Simulation summary

Formula	Symmetry	Case	Method	Remark	Isotropic ¹¹⁹Sn hyperfine coupling a [MHz]	Axial ¹¹⁹Sn hyperfine coupling b (A∥ = a + 2b) [MHz]
rutile tin dioxide	-	vacancy–H defect pair (V_{Sn}–H_{i}), charge -2, spin 1/2, about C1 symmetry, nucleus: Sn with 6 O at 2.02 to 2.07 Å, 2.07 Å from the atom with the most spin	PBEsol on HSE06 geometries	the isotropic part lacks core polarization	241	4.24
sinoite (disilicon dinitride oxide)	-	Sn substitutional on Si (Sn_{Si}), charge -1, spin 1/2, about C1 symmetry, nucleus: Sn with 1 O at 2.02 Å and 3 N at 2.05 to 2.11 Å, part of the defect and with the most spin	r2SCAN on HSE06 geometries	this charge is never the stable one; the isotropic part lacks core polarization	-13761	-180
diamond cubic silicon	-	Sn–F defect pair (Sn_{Si}–F_{i}), charge 0, spin 1/2, about Cs symmetry, nucleus: Sn with 1 F at 2.20 Å and 3 Si at 2.51 Å, part of the defect and with the most spin	HSE06	this charge is never the stable one; probably depends on the cell's size; the isotropic part lacks core polarization	-975	-157
α-quartz SiO2	P3221	F on O's site next to Sn on Si's site, charge 0, spin 1/2, about C1 symmetry, nucleus: Sn with 3 O at 1.93 to 1.97 Å, part of the defect and with the most spin	PBEsol on HSE06 geometries	the isotropic part lacks core polarization	-14653	-252
sapphire (aluminum oxide)	-	Sn substitutional on Al (Sn_{Al}), charge 0, spin 1/2, about C3 symmetry, nucleus: Sn with 6 O at 2.07 to 2.21 Å, part of the defect and with the most spin	PBEsol on HSE06 geometries	this charge is never the stable one; the isotropic part lacks core polarization	-22972	-43.3
InGaZnO4 (IGZO)	P2/m	Sn–vacancy defect pair (Sn_{In}–V_{Ga}), Ga and Zn ordered in rows, charge -1, spin 1/2, on the In site with 6 O at a mean 2.19 Å, about C1 symmetry, nucleus: Sn with 6 O at 2.01 to 2.14 Å, part of the defect, 4.86 Å from the atom with the most spin	DD-PBE0 on HSE06 geometries	the isotropic part lacks core polarization	9.66	-0.41